Compound  Symmetry  System  Method  Remark  Volume [Å³/atom]
Co-Ni compound Co7Ni5  Pmm2  uniaxial [001] strain of +2%  DFT-HSE06  doubtful: the cell isn't fully relaxed  11.9
AgCu5P  P4/mmm  +2.4% biaxial strain in the (100) plane  DFT-PBEsol  -  13.3
TaZr3Si4C8  P1  -  DFT-PBEsol  -  12.4
Cd2Zn6S5Te3  P3m1  -  DFT-PBEsol  -  23.7